K3Tm2BiTe6 (potassium thulium bismuth telluride) [C2/m]; r2SCAN+rVV10; a-axis hole mass mh,a 1.3 m₀; hole effective mass along [010] 1.3 m₀; out-of-plane hole effective mass (⊥ ab) 4.6 m₀
K2CrHf2Se6 (potassium chromium hafnium selenide) [C2/m]; r2SCAN+rVV10; hole effective mass along [010] 2.4 m₀; a-axis hole mass mh,a 3.0 m₀
MgS (magnesium sulfide) [P42/mnm]; r2SCAN meta-GGA; hole eff. mass (ab plane) 1.4 m₀; hole effective mass along the c axis 2.8 m₀
BaFe(PO4)(OH) [P212121]; r2SCAN+U; hole effective mass along the c axis 9.5 m₀; a-axis hole mass mh,a 29 m₀
Pb3Se2At2 [C2/m]; r2SCAN+rVV10; hole effective mass along [010] 0.23 m₀; hole effective mass mh* at 7° to the [10−1] axis 0.42 m₀; hole effective mass at 20° from the c* axis 0.90 m₀
Y4(Te4O10)(SO4)4 [P-1]; r2SCAN meta-GGA; hole effective mass at 2° from the c* axis 4.0 m₀; hole eff. mass (4° from a) 7.1 m₀; hole effective mass at 4° from the normal to the ac plane 15 m₀
K3SbS4 [Cmc21]; r2SCAN+rVV10; a-axis hole mass mh,a 1.5 m₀; hole effective mass along the c axis 2.3 m₀; hole effective mass along [010] 2.6 m₀
Sr2MgP2 [Cmc21]; r2SCAN+rVV10; a-axis hole mass mh,a 0.56 m₀; hole effective mass along [010] 1.4 m₀; hole effective mass along the c axis 1.8 m₀
TlV3O8 (thallium vanadium oxide) [P21/m]; r2SCAN meta-GGA; hole effective mass mh* at 9° to the [10−1] axis 1.3 m₀; hole effective mass mh* at 17° to the [101] axis 1.9 m₀; hole effective mass along [010] 3.9 m₀
SrSnIrO6 (strontium tin iridium oxide) [P-31c]; r2SCAN meta-GGA; hole eff. mass (ab plane) 2.6 m₀; hole effective mass along the c axis 4.1 m₀
K2LiBS3 [C2]; r2SCAN meta-GGA; hole effective mass at 8° from the c axis 2.0 m₀; hole effective mass along [010] 3.5 m₀; effective mass of holes at 8° to the bc-plane normal 33 m₀
RbReCl4 (rubidium rhenium chloride) [Cmcm]; r2SCAN+rVV10; a-axis hole mass mh,a 2.6 m₀; hole effective mass along the c axis 3.4 m₀; hole effective mass along [010] 26 m₀